DFT-r2SCAN predicts that the (001) surface of Fe4Pt3Pd2 [C2/m] (7.7 Å film) has an average nearest-neighbor distance of 2.505 Å, a separation of the film's two opposite outermost atomic planes of 6.287 Å and a minimum atomic pair distance r$_{min}$ of 2.448 Å.

DFT-r2SCAN gives the (010) surface of HfPd6Zn5 [Cmmm] (6.0 Å film) an average nearest-neighbor distance of 2.671 Å, a separation of the film's two opposite outermost atomic planes of 4.351 Å and a minimum atomic pair distance r$_{min}$ of 2.652 Å.

DFT-r2SCAN predicts that the (10$\bar{1}$0) surface of Ni$_2$InGa$_2$ intermetallic [P$\bar{3}$m1, #164] (11.0 Å film) has an average nearest-neighbor distance of 2.393 Å, a separation of the film's two opposite outermost atomic planes of 9.608 Å and a minimum atomic pair distance r$_{min}$ of 2.331 Å.

DFT-r2SCAN gives the (010) surface of In$_2$GaSb$_3$ (indium gallium antimonide) [Imm2, #44] (13.5 Å film) an average nearest-neighbor distance of 2.730 Å, a separation of the film's two opposite outermost atomic planes of 11.74 Å and a minimum atomic pair distance r$_{min}$ of 2.672 Å.

DFT-PBEsol gives the (110) surface of TiCoNiGa [F-43m] (6.1 Å film) an average nearest-neighbor distance of 2.420 Å, a separation of the film's two opposite outermost atomic planes of 4.280 Å and a minimum atomic pair distance r$_{min}$ of 2.332 Å.

DFT-r2SCAN gives the (110) surface of TaMoO$_4$ (tantalum molybdenum oxide) [I4$_1$md, #109] (4.9 Å film) an average nearest-neighbor distance of 1.899 Å, a separation of the film's two opposite outermost atomic planes of 4.522 Å and a minimum atomic pair distance r$_{min}$ of 1.828 Å.

DFT-HSE06 predicts that the (100) surface of PbSn$_4$S$_5$ (lead tin sulfide) [I4, #79] (9.1 Å film) has an average nearest-neighbor distance of 2.612 Å, a separation of the film's two opposite outermost atomic planes of 8.431 Å and a minimum atomic pair distance r$_{min}$ of 2.528 Å.

DFT-PBEsol predicts that the (11$\bar{2}$0) surface of CrTiHfN$_3$ (chromium titanium hafnium nitride) [P3m1, #156] (7.7 Å film) (remark: not the ground state) has an average nearest-neighbor distance of 2.024 Å, a separation of the film's two opposite outermost atomic planes of 6.171 Å and a minimum atomic pair distance r$_{min}$ of 1.958 Å.

rVV10 predicts that a two-dimensional crystal of rhombohedral CrI$_3$ (1 layer) has an average nearest-neighbor distance of 2.756 Å, a thickness excluding van der Waals radii of 3.175 Å and a lattice constant a of 6.944 Å.

rVV10 predicts that a two-dimensional crystal of AuI (gold iodide) [C2/m, #12] (2 layers) has an average nearest-neighbor distance of 2.668 Å, a thickness excluding van der Waals radii of 10.30 Å and an average layer spacing d$_{avg}$ of 6.473 Å.

DFT-PBEsol gives the (100) surface of NaMn$_3$O$_6$ (sodium manganese oxide) [C2/m, #12] (9.4 Å film) an average nearest-neighbor distance of 1.888 Å, a separation of the film's two opposite outermost atomic planes of 9.440 Å and a minimum atomic pair distance r$_{min}$ of 1.748 Å.

DFT-r2SCAN predicts that the (100) surface of Pt$_6$Ag$_5$ intermetallic [C2/m, #12] (22.1 Å film) has an average nearest-neighbor distance of 2.740 Å, a separation of the film's two opposite outermost atomic planes of 21.16 Å and a minimum atomic pair distance r$_{min}$ of 2.658 Å.